Calculated properties

[HSE06] Fe2MoO4 (C2/m): calculated minimum direct band gap = 1.75 eV
[HSE06] NaPb₂CrCl₈ (P2/m): calculated minimum direct band gap = 2.98 eV, calculated E_gap with SO coupling = 2.93 eV